Computed values

formula, symmetry, method, result
strontium peroxide (SrO2), "I4/mmm, No. 139", r2SCAN, O 2p orbital occupancy per atom 4.7; DOS-weighted average of E − E_VBM over occupied O 2p states -3.16 eV
SmIr2Si2, I4/mmm, r2SCAN, "abs. cross section per particle volume (small sphere in water, 400–700 nm) 18 μm²/μm³; abs. cross section per particle volume (small sphere in water, 700–1350 nm) 5.4 μm²/μm³"
Cu6Ge5, "C2/c, No. 15", r2SCAN, average net Bader charge per Cu atom -0.03 e; average net Bader charge per Ge atom 0.04 e
BaCu2Ge2O7, Pnma, r2SCAN, mean Cu spin magnetic moment including the spin polarization it induces 0.88 Bohr magnetons
Hf2Nb4C3As3, "C2/c, No. 15", r2SCAN, Hf 5d orbital occupancy per atom 3.0; Nb 4d orbital occupancy per atom 4.1; barycentre of the filled part of the Nb 4d band referenced to the Fermi energy -3.46 eV; C 2p orbital occupancy per atom 3.2; barycentre of the filled part of the C 2p band referenced to the Fermi energy -4.25 eV; As 4s orbital occupancy per atom 1.5
KAgPuBr6, "P-31c, No. 163", r²SCAN+U, E_VBM − E_VBM(opposite spin) 0.09 eV; spin splitting between the conduction band edges 1.26 eV
LaRu2Si2, I4/mmm, r2SCAN, Ru quadrupolar coupling constant C_Q (absolute value) 64.4 MHz; highest pure quadrupole resonance frequency of ruthenium 19.3 MHz; electric field gradient (EFG) V_zz at silicon nuclei 3.15 ×10²¹ V/m²; Si-site field-gradient asymmetry parameter 0.00
ScRh4PdGa2, "P4/mmm, No. 123", r2SCAN, DOS at the Fermi level 0.75 per eV per atom
Mn2TeSe2, "Immm, No. 71", HSE06, calculated single-spin-channel band gap 1.90 eV
Rb4Br3F, "P2/c, No. 13", r²SCAN+rVV10, d_NN(Rb–F) 2.95 Å; d_NN(Rb–Br) 3.25 Å
Zr4PTe4, "C2/m, No. 12", r²SCAN+rVV10, elastic stiffness C44 37.2 GPa; elastic stiffness C55 41.6 GPa; elastic stiffness C66 54.3 GPa; elastic stiffness C15 -1.4 GPa; elastic stiffness C25 -9.8 GPa; elastic stiffness C35 20.8 GPa
Tm3FeSi3, "C2/m, No. 12", r2SCAN, elastic stiffness C46 3.3 GPa